Simulation summary

TiTa2C2 (space group C2/c), C-site O, 1 of 12 replaced | r²SCAN+D3(BJ)-ATM | density of electronic states g(E) within roughly 0.4 eV on either side of the Fermi level 0.464 states/eV per atom